Calculated properties

ScPdZn (space group Cmcm) (geometry optimized at the r²SCAN level, axis convention a < c < b) was studied in r²SCAN + Boltzmann transport with a constant relaxation time (remark: this method missed its lab check on Hall coefficients for a constant mean free path; the mean Hall coefficient's sign depends on the scattering that is assumed), where its ordinary weak-field Hall coefficient at 295 K (negative if electron-like) (field along a) equals 0.008 ×10⁻¹⁰ m³/C, its ordinary weak-field Hall coefficient at 295 K (negative if electron-like) (field along b) equals -0.257 ×10⁻¹⁰ m³/C, its ordinary weak-field Hall coefficient at 295 K (negative if electron-like) (field along c) equals -0.626 ×10⁻¹⁰ m³/C and its ordinary weak-field Hall coefficient at 295 K (negative if electron-like) (averaged over directions) equals -0.292 ×10⁻¹⁰ m³/C.